DFT results

the (110) tetragonal Co$_2$PtNi$_2$Al$_5$ surface in No. 123 (6.0 Å slab) was studied in vdW-DF2, where its average DOS within approximately ±0.2 eV of the Fermi level equals 0.681 states/eV per atom.
Within r²SCAN+rVV10, a neutral W vacancy (VW) in trigonal ScInW$_2$O$_8$ in No. 164 (36-atom supercell) (remark: doubtful: the result may owe much to the strain of another method's geometry) is found to have a calculated largest energy gap near the Fermi level of 3.246 eV and a calculated HOMO-LUMO energy gap ΔE$_{HL}$ of 3.246 eV.
orthorhombic HgZn$_2$S$_2$Te in No. 44 was studied in DFT-PBEsol, where its min. optical phonon freq. at Γ (imag. as negative) equals 33.03 cm-1.
Within r²SCAN+SOC, Zr substituting for Hf in Be17Hf2 in R-3m (1 in 4) is found to have an average DOS within approximately ±0.4 eV of the Fermi level of 0.150 states/eV per atom.
the (100) tetragonal TaMo$_8$ surface in No. 139 (9.4 Å slab) was studied in hybrid DFT (HSE06), where its vacuum work function equals 3.83 eV.
KGeTe3 in P-1 was studied in hybrid DFT (HSE06), where its average electron effective mass equals 0.57 mₑ.
monoclinic Ir$_4$PbGe$_3$ in No. 6 was studied in DFT-PBEsol (remark: doubtful: the cell and its end members may not have kept one structure), where its mixing energy relative to IrGe and IrPb in the Pnma structure equals 59.57 meV per atom.
The (001) surface of TaMo2Si6 in C2/m (9.0 Å film) was studied in BEEF-vdW (remark: doubtful: it includes the strain energy of another functional's geometry), where its surface energy γ equals 2.52 J m⁻².